First-principles data

Q: What does LDA on rescaled PBEsol geometries give for nickel as a solute on the (111) face of elemental rhodium (Rh) (Fm-3m, no. 225) (vicinal (332) face without reconstruction, 12.3 Å terraces separated by close-packed B ledges (triangular microfacets), one ledge-attached Ni adatom per 8.0 Å of ledge)?
A: The local magnetic moment on Ni is 0.0 Bohr magnetons.